First-principles data

At the r2SCAN+rVV10 level, a Fe atom occupying a Rh lattice site (12-fold site) in Rh3Si2 (P-3m1) (1 of 18 replaced) (remark: doubtful: it includes the strain energy of another functional's geometry) shows a substitution energy of 1.41 eV. According to DFT (LDA), a P atom occupying a Ge lattice site (site 2 of 4) in ordered Sn0.125Si0.375Ge0.5 (P3m1) (1 of 16 replaced) has a substitution energy of -0.08 eV. At the BLYP level, a Cd atom occupying a Mg lattice site in Mg2VBr6 (P-31m) (1 of 6 replaced) (remark: doubtful: it includes the strain energy of another functional's geometry) shows a substitution energy of 2.16 eV. At the DFT-PBEsol level, a Si atom occupying a B lattice site in a sheet of BAs (1 of 16 replaced) (remark: doubtful: it includes the strain energy of another functional's geometry) shows a substitution energy of 0.84 eV. According to DFT (LDA), Pb substituting for In in Sc3InN4 (R-3m) (1 in 4) (remark: doubtful: it includes the strain energy of another functional's geometry) has a substitution energy of 2.13 eV. According to MACE-MPA-0 (machine-learned potential), a Bi atom occupying a Ge lattice site in ordered Ge0.5Si0.5O2 (P21212) (1 of 4 replaced) has a substitution energy of 4.22 eV. According to MACE-MPA-0 (machine-learned potential), a Nb atom occupying a Ta lattice site in TaFe2 (Fd-3m) (1 of 8 replaced) has a substitution energy of 0.19 eV. At the PET-OMat-S (machine-learned potential) level, a vanadium atom occupying a Ti lattice site in ordered Hf0.5Ti0.5H2 (R-3m) (1 of 4 replaced) shows a substitution energy of 1.05 eV.